| Crystal | System | Theory | Remark | Result |
|---|---|---|---|---|
| an O vacancy with added NH near the interface of amorphous HfO2 on amorphous InGaZn4O7 | 0.2 Å into the amorphous HfO2 from interface 1 | HISS | one site in one model; the defect moves or rebonds away from this site; a lower structure may be missing; not checked against measurements | E<sub>bind</sub> relative to a free NH radical (Fermi energy at the CBM of amorphous InGaZn<sub>4</sub>O<sub>7</sub>, positive for exothermic binding) 2.90 eV |
| regular Si-Si bond with added NH near the interface of SiO2 on Si(001) (model 3) | at a depth of 1.6 Å in the Si from interface 1 | DFT-HSE06 | one site in one model; a lower structure may be missing; not checked against measurements | NH binding energy (positive = bound) vs. the free radical, charge state 0 before and after 4.68 eV; binding energy (positive if bound) relative to a free NH radical (Fermi level at the VBM of Si) 4.68 eV; binding energy (positive if bound) relative to a free NH radical (Fermi level at mid-gap of Si) 4.68 eV; binding energy (positive if bound) relative to a free NH radical (Fermi level at the CBM of Si) 4.68 eV |
| V_O + NH complex near the a-Al<sub>2</sub>O<sub>3</sub>/a-InGaZnO<sub>4</sub> interface | 0.2 Å deep in a-InGaZnO<sub>4</sub>, measured from interface 1 | DFT-r2SCAN | one site in one model; a lower structure may be missing; not checked against measurements | E<sub>bind</sub> relative to a free NH radical (Fermi energy at the CBM of amorphous InGaZnO<sub>4</sub>, positive for exothermic binding) 4.01 eV |
| oxygen vacancy after NH addition in the near-interface region of an all-amorphous SiO<sub>2</sub>-on-InGaZnO<sub>4</sub> stack (model #2) | 1.3 Å deep in a-InGaZnO<sub>4</sub>, measured from interface 2 | HISS | one site in one model; a lower structure may be missing; includes a wider rearrangement of the stack; its depth differs with its charge; not checked against measurements | NH binding energy (positive = bound) vs. the free radical, charge state +2 before and after 1.62 eV |
| V_O + NH complex near the a-HfO<sub>2</sub>/a-In<sub>2</sub>O<sub>3</sub> interface | 0.0 Å deep in a-HfO<sub>2</sub>, measured from interface 1 | DFT-HSE06 | one site in one model; a lower structure may be missing; the passivant doesn't stay bonded at the defect; includes a wider rearrangement of the stack; its depth differs with its charge; not checked against measurements | NH binding energy referenced to the free radical (E<sub>F</sub> at the valence band edge E<sub>V</sub> of amorphous In<sub>2</sub>O<sub>3</sub>, positive if favorable) 5.17 eV; BE vs. free NH radical (mid-gap E<sub>F</sub> in a-In<sub>2</sub>O<sub>3</sub>, positive = bound) 3.13 eV |
| V_O + NH complex near the a-HfO<sub>2</sub>/a-InGa<sub>3</sub>Zn<sub>2</sub>O<sub>8</sub> interface | 0.2 Å deep in a-HfO<sub>2</sub>, measured from interface 1 | DFT-HSE06 | one site in one model; includes a wider rearrangement of the stack; a lower structure may be missing; the passivant doesn't stay bonded at the defect; not checked against measurements | NH binding energy (positive = bound) vs. the free radical, charge state +2 before and after 1.97 eV; NH binding energy referenced to the free radical (E<sub>F</sub> at the valence band edge E<sub>V</sub> of amorphous InGa<sub>3</sub>Zn<sub>2</sub>O<sub>8</sub>, positive if favorable) 7.50 eV; BE vs. free NH radical (mid-gap E<sub>F</sub> in a-InGa<sub>3</sub>Zn<sub>2</sub>O<sub>8</sub>, positive = bound) 4.64 eV |
| V_O + NH complex near the a-Al<sub>2</sub>O<sub>3</sub>/a-InGa<sub>3</sub>Zn<sub>2</sub>O<sub>8</sub> interface | 0.7 Å deep in a-Al<sub>2</sub>O<sub>3</sub>, measured from interface 1 | DFT-r2SCAN | one site in one model; includes a wider rearrangement of the stack; not checked against measurements | NH binding energy (positive = bound) vs. the free radical, charge state +1 before and after 4.31 eV; NH binding energy (positive = bound) vs. the free radical, charge state 0 before and after 7.22 eV |
| V_O + NH complex near the a-Al<sub>2</sub>O<sub>3</sub>/a-InGaZn<sub>4</sub>O<sub>7</sub> interface | 0.2 Å deep in a-Al<sub>2</sub>O<sub>3</sub>, measured from interface 1 | HISS | one site in one model; a nearby site is lower; a lower state of another sort isn't counted; a lower structure may be missing; the passivant doesn't stay bonded at the defect; not checked against measurements | NH binding energy (positive = bound) vs. the free radical, charge state +2 before and after 2.10 eV; NH binding energy referenced to the free radical (E<sub>F</sub> at the valence band edge E<sub>V</sub> of amorphous InGaZn<sub>4</sub>O<sub>7</sub>, positive if favorable) 2.10 eV |